Within B2GP-PLYP-D3(BJ)//ωB97X-D3(BJ), the gas-phase dissociation Rh(allyl) → Rh + allyl (remark: not checked against measurements; a ground state's spin is unsure; an atom's spin-orbit lowering may be too small) is found to have a bond dissociation energy at 0 K of 3.29 eV.